[harmonic transition-state theory on rev-vdW-DF2] reaction C2* → 2 C* on Ru(0001) precovered with 11.8 F per nm², 1.02 nm² surface supercell (remark: this method missed its lab check on clean surfaces' barriers; the layer rearranges into a higher form than its reference, and a lower one may exist; the barrier may be too high, as the path starts above the reactants' lowest state): log10 of the forward rate constant in s⁻¹ (200 °C) = -6.4, log10 of the forward rate constant in s⁻¹ (300 °C) = -3.0, log10 of the forward rate constant in s⁻¹ (400 °C) = -0.6
[harmonic transition-state theory on RPBE//rev-vdW-DF2] reaction CH3N(a) → CH3(a) + N(a) on Al-terminated γ-TiAl(110): log10 of the forward rate constant in s⁻¹ (200 °C) = 2.3, log10 of the forward rate constant in s⁻¹ (300 °C) = 4.2, log10 of the forward rate constant in s⁻¹ (400 °C) = 5.5
[HSE06-D3(BJ)//r²SCAN+rVV10] a-InGaZnO4 (6.9 OH/nm²), tetrakis(dimethylamido)hafnium adsorbed on a full inhibitor layer of aniline (bound by aniline + OH* → C6H6N* + H2O; 4.3 per nm²), less one molecule per cell,, 1.16 nm² surface unit cell (remark: not checked against measurements; one patch of a glass that a learned potential made; the slab has a lower form): molecular adsorption energy (negative if bound) = -0.97 eV
[ωB97M-V//r²SCAN+rVV10] AlMe2Cl adsorbed on amorphous SiO2 with 2.1 OSiMe3 and 2.1 OH per nm², coverage 0.69 per nm², intact (remark: not checked against measurements; distant slab atoms move, so it may depend on the cell's size; one small patch, and a learned potential made the glass; counts from the monomer, though the vapour can be largely dimers; the surface is metastable, as it has a lower form): adsorption energy (negative if bound) = -1.40 eV
[r²SCAN on HSE06 geometries] theta-Al2O3, nitrogen replacing oxygen, charge 0, spin 1/2, on the O site with 3 Al at a mean 1.79 Å, about Cs symmetry, nucleus: O with 3 Al at 1.76 to 1.88 Å, 2.9 Å from the atom with the most spin: quadrupole coupling eQVzz/h of ¹⁷O = 3.53 MHz, net spin on the atom (in its Voronoi cell) = 0.023 electrons
[DFT-r2SCAN] amorphous In-Ga-Zn-O (In:Ga:Zn = 2:1:2), Ga atom (neighbours O at 1.84, 1.87 and 1.88 Å; nearest metal In at 3.03 Å; 1.68 Å from the defect) with the most spin in its sphere at an O vacancy (charge +1; the missing O was bonded to 2 Ga and 1 Zn; nearest metals Ga at 1.7 Å, Zn at 2.0 Å, Ga at 2.3 Å, Zn at 3.0 Å and In at 3.1 Å) (remark: a learned potential made the glass; it may ionize in a larger cell; this form is never the stable one in HSE06): net s spin on the atom (in its PAW sphere) = 0.105 electrons, net p spin on the atom (in its PAW sphere) = 0.093 electrons, net d spin on the atom (in its PAW sphere) = 0.006 electrons
[HISS] O interstitial in amorphous In-Ga-Zn-O (In:Ga:Zn = 2:3:1), at a site where it rests at charge 0 as a peroxide ion, with O bonded to Ga at 1.95 Å, In at 2.11 Å, and O bonded to Ga at 2.09 Å, In at 2.17 Å, In at 2.27 Å (remark: a learned potential made the glass; not checked against measurements, and a related check on crystals missed; a single hole may be bound too weakly; one site in one model; a lower form of another sort isn't counted): effective correlation energy U = -1.62 eV
[r²SCAN+rVV10//rev-vdW-DF2] I abstraction from adsorbed SiI3OC(CH3)(CHC(CH3)(O)), giving SiI2OC(CH3)(CHC(CH3)(O))* + I*, on Si-terminated CoSi2(111) (remark: the same calculation in rev-vdW-DF2 missed its lab check): energy of the transition state relative to the gas-phase reactant = -1.35 eV